Computed values

Crystal & System & Theory & Remark & Result \\
\hline
solid Zr(thd)3(NO3) & molecular crystal (hypothetical), prototype: Hf analogue, space group: P$\bar{1}$, f.u. per primitive cell: 2, disorder: approximated by an ordered model & r2SCAN-D4//rev-vdW-DF2 & the same calculation in rev-vdW-DF2 missed its lab check on differences between like compounds & static sublimation energy (no vibrations) 146.6 kJ/mol; sublimation enthalpy at 298 K (estimated as the static energy minus 2RT) 141.6 kJ/mol; D4 dispersion part of the static sublimation energy 108.9 kJ/mol \\
solid Ta(C5H15N2Si)2(C6F5N)Cl (C5H15N2Si has SMILES CN(C)[N-][Si](C)(C)C, C6F5N has SMILES [N-2]c1c(F)c(F)c(F)c(F)c1F) & crystalline molecular solid, P21/c symmetry, primitive-cell Z = 4 & PBE0-D4//rev-vdW-DF2 & the same calculation in rev-vdW-DF2 missed its lab check on differences between like compounds & static sublimation energy (no vibrations) 128.8 kJ/mol; sublimation enthalpy at 298 K (estimated as the static energy minus 2RT) 123.8 kJ/mol; D4 dispersion part of the static sublimation energy 130.8 kJ/mol \\
sublimation Cu2(C7H12N3)2(s) → Cu2(C7H12N3)2(g) (C7H12N3 has SMILES C1CN=C2[N-]CCCN2C1) & crystalline molecular solid, P21/c symmetry, primitive-cell Z = 2 & r2SCAN-D4//rev-vdW-DF2 & the same calculation in rev-vdW-DF2 missed its lab check on differences between like compounds & static sublimation energy (no vibrations) 171.4 kJ/mol; sublimation enthalpy at 298 K 169.1 kJ/mol; D4 dispersion part of the static sublimation energy 99.1 kJ/mol \\
sublimation 1/3 Sn3(Me)6S3(s) → SnC2H6S(g) & crystalline molecular solid, P21/c symmetry, primitive-cell Z = 8 & rev-vdW-DF2 & this method missed its lab check on differences between like compounds; this functional's sublimation energies depend on the pseudopotentials & static sublimation energy (no vibrations) 205.8 kJ/mol; sublimation enthalpy at 298 K (estimated as the static energy minus 2RT) 200.9 kJ/mol \\
Ga(C$_{4}$H$_{10}$O)Cl$_{3}$ crystal (C$_{4}$H$_{10}$O: SMILES CCOCC) & molecular solid in P21/c, primitive cell of 4 formula units, assumed to pack like the corresponding aluminum compound & PBE0-D4//rev-vdW-DF2 & the same calculation in rev-vdW-DF2 missed its lab check on differences between like compounds & static sublimation energy (no vibrations) 89.5 kJ/mol; sublimation enthalpy at 298 K 85.2 kJ/mol; D4 dispersion part of the static sublimation energy 74.4 kJ/mol \\
the sublimation Al2(C4H10NO)2(Me)4(s) → Al2(C4H10NO)2(Me)4(g) (C4H10NO has SMILES CNCCC[O-]) & molecular crystal, space group P21/c, 2 formula units per primitive cell & r2SCAN-D4//rev-vdW-DF2 & the same calculation in rev-vdW-DF2 missed its lab check on differences between like compounds & static sublimation energy (no vibrations) 126.2 kJ/mol; sublimation enthalpy at 298 K 120.6 kJ/mol; D4 dispersion part of the static sublimation energy 70.3 kJ/mol \\
solid Ti(C9H15N2)(C5H4tBu)Cl2 (C9H15N2 has SMILES CC(C)c1cc(C(C)C)[n-]n1) & molecular crystal, space group C2/c, 4 formula units per primitive cell & PBE0-D4//rev-vdW-DF2 & the same calculation in rev-vdW-DF2 missed its lab check on differences between like compounds & static sublimation energy (no vibrations) 118.9 kJ/mol; sublimation enthalpy at 298 K (estimated as the static energy minus 2RT) 114.0 kJ/mol; D4 dispersion part of the static sublimation energy 127.9 kJ/mol \\
solid Zr(C7H7)(C5H4Me) (C7H7 has SMILES C1=CC=C[CH-]C=C1) & crystalline molecular solid, P21/c symmetry, primitive-cell Z = 4 & PBE0-D4//rev-vdW-DF2 & the same calculation in rev-vdW-DF2 missed its lab check on differences between like compounds & static sublimation energy (no vibrations) 91.2 kJ/mol; sublimation enthalpy at 298 K 85.5 kJ/mol; D4 dispersion part of the static sublimation energy 91.4 kJ/mol \\
the sublimation 1/2 Rh2(cod)2Cl2(s) → RhC8ClH12(g) & molecular crystal, space group P21/c, 4 formula units per primitive cell & r2SCAN-D4//rev-vdW-DF2 & the same calculation in rev-vdW-DF2 missed its lab check on differences between like compounds & static sublimation energy (no vibrations) 183.5 kJ/mol; sublimation enthalpy at 298 K (estimated as the static energy minus 2RT) 178.6 kJ/mol \\
solid Cu(C7H12NS2)2 (C7H12NS2 has SMILES S=C([S-])N1CCCCCC1) & crystalline molecular solid, P21/c symmetry, primitive-cell Z = 2 & r2SCAN+rVV10//rev-vdW-DF2 & the same calculation in rev-vdW-DF2 missed its lab check on differences between like compounds & static sublimation energy (no vibrations) 193.8 kJ/mol; sublimation enthalpy at 298 K (estimated as the static energy minus 2RT) 188.8 kJ/mol \\
crystalline Zn(C10H22N2)Cl2 (C10H22N2 SMILES: CN(C)C1CCCCC1N(C)C) & molecular crystal, space group P21/c, 4 formula units per primitive cell, an ordered model of a disordered crystal & r2SCAN-D4//rev-vdW-DF2 & the same calculation in rev-vdW-DF2 missed its lab check on differences between like compounds & static sublimation energy (no vibrations) 129.9 kJ/mol; sublimation enthalpy at 298 K (estimated as the static energy minus 2RT) 125.0 kJ/mol; D4 dispersion part of the static sublimation energy 57.0 kJ/mol \\
sublimation Ga2(OSiMe3)2H4(s) → Ga2(OSiMe3)2H4(g) & molecular solid in C2/c, primitive cell of 2 formula units, assumed to pack like the corresponding aluminum compound & r2SCAN-D4//rev-vdW-DF2 & the same calculation in rev-vdW-DF2 missed its lab check on differences between like compounds & static sublimation energy (no vibrations) 82.5 kJ/mol; sublimation enthalpy at 298 K (estimated as the static energy minus 2RT) 77.5 kJ/mol; D4 dispersion part of the static sublimation energy 64.0 kJ/mol \\